Simulation summary

At the DFT (r2SCAN) level, substitutional bismuth on the tellurium site (Bi_Te) in monoclinic Cu2CdGeSe3Te (No. 8) (1 out of 4) shows a computed energy separation between the highest filled and lowest empty states of 0.000 eV.
According to r2SCAN+D4, As substituting for N in Ga3AlN3P (R3m) (1 in 12) has a substitution energy E_sub of 1.4 eV.
According to DFT (PBEsol), the (110) cubic TiNbVIr surface (No. 216) (13.1 Å thick film) has a work function Φ of 4.5 eV.
According to WC, the (110) surface of Sr4AuGa (P4/mmm) (8.2 Å film) has a work function Φ of 1.8 eV.
According to DFT (r2SCAN), a neutral scandium vacancy (V_Sc) (12-fold site) in monoclinic Sc5NCl8 (No. 12) (28-atom supercell) (remark: doubtful: the result may have an error that comes from the set-up or the analysis) has a mean outward relaxation of the nearest neighbours around the defect of 0.248 Å.
At the DFT (r2SCAN) level, triclinic KHSe3 (No. 2) shows an electron band mass of 0.32 m_e.
According to vdW-DF-cx, orthorhombic Au3Sb2 (No. 72) has an electronic DOS in a window of about ±0.4 eV centered on the Fermi energy of 0.415 states/eV per atom.
According to hybrid DFT (HSE06), monoclinic ordered Hf0.5Ti3.5Mo3 (No. 6) (remark: doubtful: it includes the strain energy of another functional's geometry) has a formation energy per atom of 0.0 eV atom⁻¹.
At the DFT (PBEsol) level, Cs6TeSO8F2 (F-43m) (remark: doubtful) shows a reciprocal of the direction-averaged inverse hole effective mass of 3.562 m_e.
At the DFT (PBEsol) level, the (110) surface of Sr2MgBi2 (Cmc21) (4.7 Å film) shows a computed bandgap energy of 1.0 eV.
At the DFT (r2SCAN) level, CuZn2Al (Pmmn) shows a unit-cell parameter a of 4.232 Å, a b lattice parameter of 5.265 Å, a lattice parameter c of 4.874 Å, a mass density of 6.768 g/cm3, a mean distance to the closest neighbouring atom of 2.612 Å and a shortest interatomic distance of 2.604 Å.
At the HSEsol level, the (010) orthorhombic Au4ZnGe surface (No. 70) (4.5 Å thick film) shows an electronic DOS in a window of about ±0.2 eV centered on the Fermi energy of 0.321 states/eV per atom.
According to DFT (r2SCAN), substitutional phosphorus on the bismuth site (P_Bi) in trirutile-type MgBi2O6 (1 out of 8) has a substitution energy E_sub of -2.4 eV.
According to DFT (PBEsol), monoclinic Ta5TiC5Si (No. 8) has a formation energy per atom of -0.6 eV atom⁻¹.
At the hybrid DFT (HSE06) level, triclinic Sr6Al3GaAs8 (No. 1) shows a ΔH_mix relative to Sr3Ga2As4 (C2/c) and Sr3Al2As4 (C2/c) of 0.141 meV/atom.
At the DFT (r2SCAN) level, tetragonal MgNb2Ir2 (No. 127) shows an electronic DOS in a window of about ±0.2 eV centered on the Fermi energy of 0.623 states/eV per atom.
At the DFT (r2SCAN) level, a neutral platinum antisite on the ytterbium site (Pt_Yb) in half-Heusler YbPtSb (24-atom cell, μ_i = μ_i(pure element)) (remark: doubtful) shows a formation energy E_f of 3.5 eV.
At the DFT (PBEsol) level, tetragonal PbSn4Te5 (No. 87) shows a formation energy per atom of -0.3 eV atom⁻¹.
According to TASK, the (100) surface of ZrSbSe (Immm) (9.4 Å film) has a work function Φ of 3.6 eV.
According to N12, Ru5GeSi4 (P4/mmm) has a computed bandgap energy of 0.0 eV.
According to PET-OMat-S+D3(BJ) (machine-learned potential), Ba2GeBi2 (C2/m) has a formation energy per atom of -0.7 eV atom⁻¹.
According to TM, a neutral vanadium self-interstitial in monoclinic RbVP2S7 (No. 5) (33-atom supercell) has a net spin magnetic moment per cell of 5 Bohr magnetons and a maximum local spin moment of 1.751 Bohr magnetons.
At the PBEsol+DMFT level, Ta2Mo (P4/mmm) shows a largest lasting magnetic moment of any d shell in the paramagnetic regime of 0.077 Bohr magnetons, a largest instantaneous d-shell moment m_inst of 1.724 Bohr magnetons and a quasiparticle mass renormalisation of 1.040.
According to hybrid DFT (HSE06), a two-dimensional crystal of CuGeO3 has an electron affinity of 4.6 eV.
At the DFT (r2SCAN) level, the (010) surface of MgCoGa2 (P21/c) (7.1 Å film) shows a computed bandgap energy of 0.0 eV.
According to DFT (r2SCAN), the (001) orthorhombic Nb5Ru6Pd surface (No. 71) (12.7 Å thick film) has a surface energy per unit area of 2.6 J/m^2.
According to r2SCAN+SOC, orthorhombic V12Ga3Sn (No. 47) has an electronic DOS in a window of about ±0.4 eV centered on the Fermi energy of 1.286 states/eV per atom.
At the DFT (PBEsol) level, substitutional sulfur on the nitrogen site (S_N) (site 2 of 6) in trigonal In2AlN3 (No. 156) (1 out of 18) (remark: doubtful) shows a substitution energy E_sub of 0.6 eV.
According to DFT (r2SCAN), orthorhombic BiGaO3 (No. 62) has an average volume per atom of 12 Å³ per atom.
At the hybrid DFT (HSE06) level, the (11-20) surface of NbMoRuC (P-6m2) (6.0 Å film) (remark: doubtful: it includes the strain energy of another functional's geometry) shows a surface energy per unit area of 2.8 J/m^2.
According to v2-sregTM, Sn3Si5C6Ge2 (R3m) has an electronic DOS in a window of about ±0.4 eV centered on the Fermi energy of 0.133 states/eV per atom.
According to DFT (r2SCAN), the (001) epsilon-FeSi surface (8.8 Å thick film) has a work function Φ of 4.4 eV.